| Formula | System | Functional | Remark | Transition-state energy ETS referenced to the isolated neutral passivated dangling bond and H2(g) [eV] |
|---|---|---|---|---|
| near-interface Ge dangling bond backed by three Ge, Al2O3 on Ge(001) | 0.7 Å into the Ge from interface 1, the upper (001) face of Ge against Al2O3, total charge 0, reaction: Ge-H + H′2 → Ge-H′ + HH′ | HSE06 | one path at one site in one model; an end point may not be fully relaxed; more than one step, with one saddle converged; HSE06 and r2SCAN have different tops; not checked against measurements | 0.41 |